Computed values

formula; case; functional; remark; result
Cr–Ir pair (neutral atoms, isolated); lowest state found, E(AB) − E(A) − E(B); scalar-relativistic MP2; "not checked against measurements; lacks spin-orbit coupling, which matters here; far from CCSD(T), as second order isn't enough"; "interaction energy (1.3 Å apart) 22.40 eV; interaction energy (1.4 Å apart) 10.09 eV; interaction energy (1.5 Å apart) 3.343 eV; interaction energy (1.6 Å apart) -0.862 eV"
Ne–Mn pair (neutral atoms, isolated); lowest state found, E(AB) − E(A) − E(B); scalar-relativistic ωB97M-V; not checked against measurements; "interaction energy (0.125 Å apart) 12098.8 eV; interaction energy (0.15 Å apart) 8755.2 eV; interaction energy (0.2 Å apart) 4982.7 eV; interaction energy (0.25 Å apart) 3107.6 eV; interaction energy (0.3 Å apart) 2089.0 eV; interaction energy (0.35 Å apart) 1470.7 eV"